First-principles data

MACE-MPA-0 (machine-learned potential) predicts that TiSiO4 (Cmmm) has a cell volume per atom of 9.3 Å³/atom. PBEsol predicts that Lu2AlGaB8 (Amm2) (remark: doubtful) has a D(E) averaged from about 0.4 eV below to about 0.4 eV above EF of 0.123 states/eV per atom.